Computed values

crystal  space group  system  theory  remark  result
Nb3Ta2W3  Immm  -  HISS  -  average DOS within approximately ±0.2 eV of the Fermi level 0.652 states/eV per atom
WCrNi  Imma  -  LDA (VWN)  -  average DOS within approximately ±0.2 eV of the Fermi level 1.129 states/eV per atom
ZnSc2O  R-3m  -  BEEF-vdW  -  average DOS within approximately ±0.2 eV of the Fermi level 0.639 states/eV per atom; average Fermi velocity 3.207 10⁵ m/s
Mg7Zn  P-6m2  -  BEEF-vdW  doubtful  average DOS within approximately ±0.2 eV of the Fermi level 0.342 states/eV per atom
GdNiPb2  P4/nmm  -  EV93  -  average DOS within approximately ±0.2 eV of the Fermi level 0.682 states/eV per atom; near-E_F spin polarization -12.09 %; max. atomic spin moment m_s 6.794 μ_B
ZrAgAl  P-62m  lattice fixed to that of ZrPtAl  OFR2  doubtful: it relaxed to a cell whose proportions differ from the given one's by over 8%  average DOS within approximately ±0.2 eV of the Fermi level 0.510 states/eV per atom
CoPdSi4  R-3m  -  DFT (r2SCAN)  -  average DOS within approximately ±0.2 eV of the Fermi level 0.170 states/eV per atom
Ti2CuAl2  I4mm  (001) plane strained biaxially by -1%  DFT (PBEsol)  -  average DOS within approximately ±0.2 eV of the Fermi level 0.680 states/eV per atom; strain energy per atom 1.428 meV atom⁻¹; mean biaxial stress (tension positive) -1.460 GPa